Computed values

| Formula | Space group | System | Theory | Remark | Surface energy [J m-2] |
|---|---|---|---|---|---|
| monoclinic AsRhSb | P21/c | (100) surface | r2SCAN | - | 1.1 |
| monoclinic ordered ZnSnAs0.5P1.5 | C2 | (30-1) surface | r2SCAN | - | 0.8 |
| orthorhombic IrMn2 | Cmcm | (001) surface | r2SCAN | - | 2.2 |
| orthorhombic La2O4Sr | Cmce | (001) surface | r2SCAN | perhaps lowered by a distortion | 0.4 |
| hexagonal BiCa3N | P63/mmc | (10-12) surface | r²SCAN+rVV10 | - | 1.0 |
| Y5Ga2O2 | Imma | (110) surface | r2SCAN | - | 1.0 |
| orthorhombic CaLiP | Pnma | (010) surface | r²SCAN+U | - | 0.9 |
| monoclinic PdS3Si | C2/m | (100) surface | r2SCAN | - | 0.0 |
| monoclinic Ni3Si2Y | C2/m | (100) surface | r2SCAN | - | 1.8 |
| tetragonal DyO4V | I41/amd | (310) surface | r²SCAN+rVV10 | - | 1.0 |
| orthorhombic CGaHf3 | Cmcm | (150) surface | r2SCAN | - | 2.2 |
| Ga3AlP4 | I-42m | (102) surface | r2SCAN | - | 0.9 |